Relaxed structures from a DFT study of Sn on Ga's site at the perfect screw dislocation in GaAs (F-43m)

They can include metastable forms and reference structures, such as a clean host or a free molecule. Learned potentials proposed many of the starting structures, and made any amorphous part.

The defect in the dipole's cell (As288Ga287Sn, charge +1), relaxed in r2SCAN:
576
Lattice="21.2493 -19.6576 2.0034 20.655 19.6576 -2.0062 0 0 16.0337" pbc="T T T"
Ga 30.106 10.235 -0.971
As 27.775 9.469 -0.754
Ga 13.84 6.882 -0.676
As 13.845 9.338 -0.747
As 25.463 6.185 -0.562
Ga 16.159 10.173 -0.596
Ga 23.125 10.262 -0.566
As 16.159 12.631 -0.56
Ga 25.431 13.559 -0.591
As 18.51 6.123 -0.504
Ga 20.82 6.965 -0.486
As 20.811 9.421 -0.528
As 23.115 12.718 -0.505
Ga 18.469 13.475 -0.471
Ga 18.538 3.671 -0.361
As 18.446 15.929 -0.323
Ga 20.747 16.785 -0.293
Ga 40.738 0.405 0.027
As 20.666 19.234 -0.029
Ga 5.792 0.482 0.112
Ga 29.983 0.567 0.268
As 25.67 -3.662 0.376
Ga 14.121 -2.956 0.381
Ga 27.958 -2.787 0.397
As 5.69 2.921 0.385
Ga 35.985 3.612 0.429
As 33.674 2.737 0.602
Ga 8.005 3.691 0.621
As 11.853 -3.883 0.693
As 8.009 6.158 0.734
As 30.4 -6.96 0.829
Ga 11.811 -6.298 0.772
Ga 31.286 6.959 0.906
As 10.336 9.394 0.982
As 31.291 9.415 0.983
As 9.46 -6.969 1.12
Ga 10.33 6.93 1.063
Ga 32.715 -6.203 1.187
As 32.764 -3.702 1.178
As 28.938 6.262 1.218
Ga 12.668 10.159 1.21
As 12.727 2.782 1.33
Ga 28.943 3.845 1.294
Ga 26.615 10.282 1.294
As 15.018 6.088 1.374
As 17.326 9.377 1.426
As 24.296 9.456 1.422
As 26.617 12.742 1.365
Ga 14.991 13.443 1.431
Ga 7.043 -2.768 1.528
Ga 15.03 3.63 1.52
As 21.99 6.157 1.526
Ga 17.332 6.92 1.476
Ga 24.3 7.001 1.45
Ga 19.639 10.216 1.477
As 19.628 12.672 1.528
Ga 21.938 13.515 1.524
As 4.741 -3.639 1.586
Ga 35.083 -2.91 1.581
As 26.658 2.912 1.579
As 10.712 -0.57 1.658
As 19.709 2.851 1.68
Ga 22.009 3.702 1.666
As 21.903 15.967 1.683
As 34.889 -0.474 1.904
Ga 12.945 0.366 1.917
Ga 26.59 0.446 1.893
As 17.501 -0.454 2.023
As 24.329 -0.394 1.979
Ga 2.289 0.439 2.005
Ga 19.792 0.405 1.968
Ga 37.228 0.381 2.009
As 6.959 -0.334 2.096
As 20.011 -16.805 2.292
Ga 22.314 -15.953 2.308
As 22.188 -3.693 2.285
Ga 17.567 -2.904 2.273
Ga 24.482 -2.831 2.321
As 22.284 -13.5 2.444
As 19.92 -6.989 2.441
Ga 22.228 -6.146 2.445
As 15.268 -3.753 2.402
As 37.172 2.819 2.386
Ga 4.537 3.728 2.407
Ga 17.627 -12.743 2.491
Ga 24.595 -12.667 2.518
As 17.619 -10.285 2.542
As 24.588 -10.209 2.547
Ga 19.932 -9.445 2.492
Ga 15.279 -6.206 2.538
As 15.31 -13.583 2.59
As 26.894 -6.918 2.604
As 29.141 -3.677 2.577
Ga 10.612 -2.915 2.612
Ga 26.9 -9.376 2.679
As 9.177 3.01 2.723
Ga 32.475 3.641 2.74
Ga 12.966 -9.475 2.759
As 12.969 -7.027 2.773
Ga 29.231 -6.159 2.784
As 32.476 6.104 2.835
Ga 29.987 0.63 2.878
Ga 30.111 10.25 3.04
Ga 9.077 0.605 3.068
As 11.524 6.104 3.136
As 33.926 -7.04 3.196
Ga 8.289 -6.1 3.189
Ga 11.525 3.636 3.23
As 30.122 3.024 3.253
Ga 13.842 6.911 3.336
Ga 27.778 7.015 3.279
As 13.834 9.375 3.267
As 27.782 9.468 3.272
As 8.315 -3.63 3.362
Sn 31.553 -2.884 3.353
As 25.465 6.191 3.449
Ga 16.155 10.185 3.413
Ga 23.122 10.254 3.443
Ga 25.428 13.55 3.409
As 18.503 6.112 3.503
Ga 20.814 6.958 3.52
As 20.808 9.413 3.479
As 16.149 12.643 3.45
As 23.114 12.709 3.501
Ga 18.462 13.484 3.54
As 36.232 -3.757 3.575
Ga 3.548 -2.833 3.65
As 16.217 2.809 3.584
Ga 18.527 3.656 3.649
Ga 25.482 3.739 3.566
Ga 38.537 -2.901 3.699
As 23.182 2.891 3.689
As 18.432 15.939 3.691
Ga 20.734 16.793 3.72
As 27.898 -0.332 3.875
As 38.46 -0.451 3.951
As 3.388 -0.394 3.992
As 20.956 -0.423 3.997
Ga 16.262 0.37 3.966
Ga 23.23 0.444 3.968
Ga 40.756 0.406 4.003
As 20.64 19.241 3.996
As 13.935 -0.484 4.068
Ga 5.656 0.438 4.076
Ga 33.943 0.397 4.065
As 23.483 -16.771 4.288
Ga 18.832 -15.996 4.328
As 18.734 -3.727 4.292
Ga 21.03 -2.871 4.262
Ga 18.759 -6.181 4.44
As 25.67 -3.643 4.392
Ga 14.077 -2.928 4.388
As 31.657 -0.421 4.393
As 5.711 2.906 4.396
As 18.802 -13.541 4.474
As 25.762 -13.476 4.529
Ga 21.115 -12.698 4.458
As 21.104 -10.241 4.498
Ga 23.418 -9.402 4.535
As 16.452 -7.022 4.528
As 23.406 -6.944 4.475
Ga 27.957 -2.758 4.461
Ga 35.997 3.644 4.456
Ga 14.146 -12.761 4.64
Ga 16.457 -9.476 4.564
Ga 25.718 -6.103 4.568
As 33.688 2.803 4.644
Ga 28.076 -12.661 4.7
As 14.145 -10.31 4.712
As 28.074 -10.207 4.707
As 11.744 -3.663 4.678
Ga 7.999 3.829 4.681
Ga 11.759 -6.147 4.773
As 7.988 6.252 4.758
Ga 30.401 -9.442 4.937
As 30.406 -6.98 4.86
Ga 31.281 6.941 4.906
As 10.339 9.406 4.996
As 31.288 9.401 4.985
As 9.451 -6.945 5.137
Ga 10.334 6.946 5.071
Ga 32.763 -6.346 5.201
As 28.96 6.166 5.24
Ga 12.667 10.168 5.255
Ga 26.603 10.292 5.3
As 32.863 -3.921 5.388
As 12.72 2.732 5.368
Ga 28.95 3.703 5.359
As 15.013 6.07 5.378
As 17.325 9.374 5.43
As 24.291 9.451 5.432
As 26.6 12.742 5.377
Ga 7.062 -2.811 5.501
Ga 15.027 3.605 5.535
As 21.984 6.158 5.533
Ga 17.328 6.914 5.483
Ga 24.294 6.995 5.461
Ga 19.639 10.216 5.483
As 19.632 12.673 5.531
Ga 14.988 13.44 5.454
Ga 21.945 13.52 5.529
As 4.748 -3.655 5.586
Ga 35.131 -2.936 5.61
As 26.637 2.927 5.588
Ga 9.041 0.552 5.673
As 19.708 2.851 5.685
Ga 22.008 3.706 5.669
As 21.915 15.975 5.683
Ga 19.774 0.402 5.945
Ga 26.732 0.491 5.864
As 17.495 -0.462 5.969
As 35.151 -0.493 5.95
As 6.833 -0.391 6.026
As 24.433 -0.379 5.985
Ga 37.398 0.386 6.025
Ga 12.85 0.326 6.132
Ga 2.281 0.44 6.051
As 20.011 -16.806 6.296
Ga 22.314 -15.959 6.31
As 22.201 -3.682 6.303
Ga 17.557 -2.909 6.267
Ga 24.498 -2.82 6.344
As 15.26 -3.762 6.383
As 37.202 2.818 6.39
Ga 4.533 3.728 6.389
As 22.288 -13.504 6.451
Ga 17.635 -12.73 6.503
Ga 24.599 -12.665 6.527
Ga 19.937 -9.437 6.504
As 19.926 -6.981 6.455
Ga 15.276 -6.215 6.533
Ga 22.235 -6.138 6.458
As 15.319 -13.56 6.611
As 17.624 -10.275 6.556
As 24.588 -10.209 6.555
As 26.896 -6.93 6.608
As 29.221 -3.652 6.582
Ga 12.961 -9.482 6.732
Ga 26.906 -9.391 6.683
As 12.959 -7.028 6.72
As 9.171 2.866 6.655
Ga 29.213 -6.115 6.787
Ga 10.61 -3.017 6.825
Ga 32.433 3.652 6.793
As 32.46 6.112 6.852
As 31.66 -0.578 6.968
Ga 30.106 10.234 7.045
As 10.696 -0.592 7.083
As 11.508 6.097 7.139
Ga 8.268 -6.107 7.21
Ga 31.543 -3.006 7.206
Ga 11.48 3.634 7.206
As 33.918 -7.033 7.276
As 30.123 2.878 7.34
Ga 13.84 6.881 7.341
Ga 27.769 7.024 7.252
As 13.846 9.336 7.273
As 27.775 9.468 7.263
As 8.272 -3.651 7.403
Ga 16.159 10.174 7.422
Ga 25.431 13.559 7.425
As 18.51 6.124 7.512
As 25.464 6.184 7.455
Ga 20.82 6.965 7.53
As 20.811 9.421 7.489
Ga 23.124 10.262 7.45
As 16.158 12.631 7.459
As 23.115 12.719 7.512
Ga 18.468 13.474 7.546
As 36.234 -3.763 7.624
As 16.241 2.815 7.599
Ga 25.476 3.731 7.602
Ga 38.532 -2.904 7.729
Ga 3.565 -2.825 7.651
As 23.172 2.891 7.694
Ga 18.538 3.671 7.656
As 18.449 15.928 7.699
Ga 20.748 16.786 7.725
Ga 33.825 0.346 7.885
Ga 23.221 0.442 7.939
As 38.459 -0.458 8.025
As 3.488 -0.382 8.005
As 20.928 -0.419 7.988
As 27.784 -0.383 7.962
Ga 16.426 0.379 7.969
Ga 40.741 0.406 8.045
As 20.667 19.234 7.99
As 14.186 -0.506 8.055
Ga 5.792 0.482 8.129
As 23.476 -16.767 8.3
Ga 18.847 -15.984 8.338
As 18.717 -3.721 8.297
Ga 21.016 -2.867 8.265
Ga 29.981 0.575 8.337
Ga 18.749 -6.176 8.447
As 25.695 -3.656 8.399
Ga 14.121 -2.956 8.397
As 5.69 2.922 8.402
Ga 35.99 3.616 8.45
As 18.812 -13.534 8.481
As 25.765 -13.473 8.54
Ga 21.122 -12.695 8.463
As 21.108 -10.241 8.506
Ga 23.42 -9.403 8.544
As 16.439 -7.015 8.537
As 23.408 -6.948 8.484
Ga 28.003 -2.802 8.482
Ga 16.447 -9.471 8.574
Ga 25.72 -6.111 8.572
As 33.679 2.745 8.625
Ga 8.005 3.692 8.637
Ga 14.133 -12.743 8.655
Ga 28.072 -12.636 8.744
As 14.125 -10.282 8.721
As 28.075 -10.185 8.732
As 11.853 -3.884 8.709
Ga 11.811 -6.298 8.789
As 8.01 6.159 8.751
Ga 30.407 -9.418 8.948
As 30.402 -6.95 8.855
Ga 31.285 6.96 8.924
As 10.336 9.397 8.999
As 31.291 9.416 9
As 9.46 -6.969 9.136
Ga 10.33 6.934 9.08
Ga 32.709 -6.155 9.219
As 28.939 6.26 9.235
Ga 12.666 10.166 9.226
As 32.703 -3.666 9.324
As 12.727 2.781 9.347
Ga 28.945 3.841 9.314
Ga 26.615 10.282 9.311
As 15.019 6.087 9.39
As 17.326 9.377 9.443
As 24.296 9.456 9.439
As 26.616 12.742 9.382
Ga 14.984 13.447 9.447
Ga 7.043 -2.768 9.544
Ga 15.03 3.629 9.537
As 21.989 6.157 9.542
Ga 17.332 6.92 9.493
Ga 24.3 7.002 9.466
Ga 19.639 10.216 9.494
As 19.628 12.671 9.545
Ga 21.938 13.515 9.541
As 4.741 -3.639 9.603
Ga 35.039 -2.921 9.609
As 26.659 2.911 9.595
As 10.712 -0.57 9.675
As 19.708 2.852 9.697
Ga 22.009 3.703 9.682
As 21.905 15.967 9.7
As 34.903 -0.48 9.936
Ga 12.945 0.366 9.934
Ga 26.596 0.446 9.909
As 17.5 -0.453 10.039
As 24.333 -0.395 9.995
Ga 2.289 0.44 10.022
Ga 19.791 0.405 9.984
Ga 37.23 0.381 10.029
As 6.958 -0.333 10.113
As 20.012 -16.804 10.31
Ga 22.316 -15.951 10.325
As 22.19 -3.692 10.3
Ga 17.566 -2.904 10.29
Ga 24.488 -2.834 10.335
As 15.267 -3.753 10.419
As 37.174 2.819 10.405
Ga 4.537 3.729 10.424
As 22.286 -13.498 10.461
Ga 17.629 -12.741 10.508
Ga 24.597 -12.663 10.535
Ga 19.933 -9.444 10.508
As 19.92 -6.988 10.458
Ga 22.228 -6.144 10.461
As 15.312 -13.58 10.608
As 17.62 -10.284 10.559
As 24.593 -10.204 10.564
As 26.908 -6.906 10.62
Ga 15.279 -6.206 10.555
As 29.264 -3.626 10.615
Ga 10.612 -2.915 10.629
Ga 26.905 -9.364 10.696
As 9.176 3.011 10.739
Ga 12.966 -9.475 10.776
As 12.969 -7.027 10.79
Ga 29.235 -6.098 10.798
Ga 32.475 3.645 10.765
Ga 30.016 0.618 10.938
As 32.477 6.107 10.853
Ga 9.077 0.605 11.084
Ga 30.111 10.251 11.057
As 33.922 -7.037 11.214
Ga 8.289 -6.1 11.205
Ga 11.525 3.636 11.247
As 11.524 6.104 11.152
As 30.125 3.02 11.272
Ga 27.778 7.015 11.295
As 13.835 9.372 11.279
As 27.782 9.469 11.288
As 8.315 -3.63 11.379
Ga 31.556 -2.908 11.374
Ga 13.842 6.91 11.351
Ga 16.155 10.186 11.429
Ga 25.428 13.55 11.426
As 18.503 6.112 11.52
As 25.464 6.193 11.465
Ga 20.814 6.958 11.536
As 20.808 9.413 11.496
Ga 23.122 10.254 11.459
As 16.148 12.644 11.464
As 23.114 12.709 11.518
As 36.227 -3.755 11.59
As 16.217 2.809 11.601
Ga 25.481 3.741 11.58
Ga 18.461 13.483 11.556
Ga 38.53 -2.903 11.716
Ga 3.549 -2.833 11.667
As 23.181 2.892 11.704
Ga 18.526 3.657 11.665
As 18.434 15.939 11.704
Ga 20.735 16.793 11.736
As 27.899 -0.329 11.889
As 38.462 -0.453 11.969
As 3.389 -0.394 12.009
As 20.954 -0.422 12.012
Ga 16.262 0.37 11.982
Ga 23.228 0.444 11.979
Ga 40.755 0.405 12.021
As 20.64 19.24 12.014
As 13.935 -0.484 12.085
Ga 5.656 0.438 12.093
Ga 33.902 0.378 12.078
As 23.484 -16.77 12.305
Ga 18.832 -15.995 12.346
As 18.732 -3.727 12.307
Ga 21.029 -2.871 12.274
As 31.665 -0.562 12.323
As 25.68 -3.64 12.4
Ga 14.077 -2.928 12.405
Ga 27.975 -2.764 12.437
As 5.711 2.906 12.412
As 18.803 -13.54 12.491
As 25.762 -13.475 12.545
Ga 21.116 -12.697 12.474
As 21.104 -10.241 12.515
As 16.452 -7.022 12.545
As 23.407 -6.943 12.49
Ga 18.759 -6.18 12.456
Ga 35.989 3.638 12.473
Ga 16.457 -9.475 12.581
Ga 23.418 -9.401 12.551
Ga 25.719 -6.1 12.576
Ga 14.147 -12.759 12.659
Ga 28.076 -12.659 12.716
As 14.146 -10.309 12.729
As 28.075 -10.205 12.722
As 11.744 -3.663 12.695
As 33.683 2.79 12.662
Ga 7.999 3.829 12.698
Ga 11.759 -6.147 12.79
As 7.988 6.252 12.774
As 30.409 -6.973 12.863
Ga 31.281 6.943 12.923
Ga 30.4 -9.431 12.95
As 10.34 9.406 13.007
As 31.288 9.402 13.002
Ga 10.334 6.946 13.086
As 9.451 -6.945 13.154
Ga 32.759 -6.304 13.208
As 32.813 -3.886 13.278
As 28.96 6.168 13.256
Ga 12.668 10.167 13.264
Ga 26.603 10.292 13.317
As 12.72 2.732 13.385
Ga 28.95 3.705 13.37
As 15.013 6.071 13.395
As 17.325 9.374 13.446
As 24.291 9.451 13.449
As 26.6 12.742 13.393
Ga 7.063 -2.811 13.518
Ga 17.328 6.914 13.5
Ga 24.294 6.995 13.477
Ga 19.639 10.215 13.5
As 19.632 12.673 13.548
Ga 14.99 13.441 13.469
Ga 21.945 13.519 13.546
As 4.748 -3.655 13.603
Ga 35.08 -2.95 13.607
As 26.635 2.933 13.602
Ga 15.028 3.605 13.553
As 21.984 6.158 13.55
Ga 9.042 0.553 13.689
As 19.708 2.851 13.702
Ga 22.008 3.706 13.685
As 21.915 15.975 13.7
Ga 26.723 0.497 13.862
As 17.495 -0.462 13.986
As 35.142 -0.503 13.953
As 6.834 -0.391 14.043
As 24.427 -0.377 13.998
Ga 19.774 0.402 13.961
Ga 37.387 0.381 14.038
Ga 12.851 0.326 14.149
Ga 2.281 0.439 14.068
As 20.011 -16.807 14.313
Ga 22.314 -15.959 14.327
As 22.198 -3.683 14.315
Ga 17.557 -2.909 14.284
Ga 24.493 -2.819 14.343
As 15.26 -3.762 14.4
As 37.199 2.814 14.405
Ga 4.533 3.727 14.406
As 22.288 -13.505 14.468
Ga 17.633 -12.732 14.52
Ga 24.598 -12.666 14.543
Ga 19.936 -9.438 14.52
As 19.925 -6.982 14.471
Ga 15.276 -6.215 14.55
Ga 22.234 -6.139 14.471
As 15.318 -13.565 14.628
As 17.624 -10.276 14.573
As 24.587 -10.211 14.571
As 26.894 -6.934 14.62
As 29.207 -3.661 14.578
Ga 12.961 -9.481 14.749
Ga 26.905 -9.394 14.696
As 12.959 -7.028 14.737
As 9.171 2.866 14.671
Ga 29.21 -6.121 14.787
Ga 10.61 -3.016 14.842
Ga 32.436 3.65 14.8
As 31.647 -0.582 14.911
As 32.46 6.111 14.868
Ga 31.534 -3.004 15.121
As 10.697 -0.592 15.1
Ga 8.268 -6.107 15.227
Ga 11.48 3.634 15.222
As 11.509 6.098 15.155
As 33.923 -7.035 15.27
Ga 27.769 7.025 15.268
As 8.273 -3.651 15.42
As 30.123 2.884 15.355
As 36.231 -3.761 15.614
As 16.241 2.815 15.617
Ga 25.475 3.732 15.618
Ga 38.531 -2.905 15.736
Ga 3.565 -2.825 15.668
As 23.172 2.891 15.71
Ga 33.805 0.338 15.87
As 38.454 -0.459 16.038
As 3.488 -0.382 16.022
As 20.927 -0.419 16.005
As 27.769 -0.369 15.968
Ga 16.426 0.379 15.986
Ga 23.219 0.442 15.953
As 14.187 -0.506 16.072
As 23.476 -16.768 16.317
As 18.718 -3.721 16.314
Ga 21.016 -2.867 16.28
Ga 18.843 -15.987 16.354
As 18.81 -13.536 16.498
Ga 21.12 -12.697 16.48
As 21.107 -10.243 16.522
As 23.405 -6.95 16.5
Ga 18.75 -6.176 16.464
As 25.764 -13.475 16.557
Ga 16.447 -9.471 16.59
Ga 23.418 -9.406 16.56
As 16.439 -7.015 16.554
Ga 25.717 -6.118 16.581
Ga 14.133 -12.744 16.67
As 14.125 -10.283 16.738
As 28.074 -10.188 16.747
Ga 28.071 -12.639 16.76
Ga 30.408 -9.43 16.962
